Simulation summary

Mg3Na2Te4 (P-43m) by PET-OMAD-S (machine-learned potential) → lowest optical phonon frequency at Γ (imaginary shown as negative) 51.02 cm⁻¹
hawleyite (CdS), uniaxial strain ∥ [111]: +1.5%, transverse dimensions constant by PET-OMat-S (machine-learned potential) → total energy per atom referenced to zero strain 1.642 meV/atom, axial stress under uniaxial loading (tensile positive) 1.316 GPa
ordered Hf0.5Zr0.5SeTe, 2D slab, strained +3% along both in-plane axes by CHGNet 0.3.0 (machine-learned potential) → total energy per atom referenced to zero strain 5.650 meV/atom, mean in-plane 2D stress (positive = tensile) 0.679 N/m
rock-salt CdSe by DFT (PBEsol) → heat of formation -0.48 eV/atom; vs experimental value: CdSe (P63mc): formation enthalpy = -136 kJ/mol